Calculated properties

Compound  Symmetry  Functional  Transverse wave speed cT in a polycrystalline solid [km s⁻¹]  Debye temperature from elastic wave velocities [K]
Ru₂AlGa₃  C2  PET-OMat-S+D3(BJ) (machine-learned potential)  3.155  435.8
CoRuNiGa₃  I4/mmm  PET-OMat-S (machine-learned potential)  2.678  382.0
La₅NO₂SeS₃  Cm  SevenNet-0 (machine-learned potential)  2.372  278.3
Cs₂TaBrCl₃I₂  Fmm2  PBEsol  1.142  116.0
Ta3VB4  Cm  PET-MAD-S 1.6 (machine-learned potential)  4.073  605.5
Li₄SnSiS₆  P1  SevenNet-0 (machine-learned potential)  2.275  272.5
V2WSiGe5  P1  MACE-MPA-0 (machine-learned potential)  3.708  501.1
La₄Pd₃PtSi₄  C2  MACE-MPA-0 (machine-learned potential)  1.860  220.2